Computed values

compound & space group & case & method & ionization potential [eV] \\
\hline
ordered ZnSe$_{0.5}$Te$_{0.5}$(110) surface & No. 122 & 14.5 Å thick film & N12-SX & 5.8 \\
MgHgZnS$_{3}$(010) surface & No. 44 & 8.0 Å thick film & PBEsol & 5.8 \\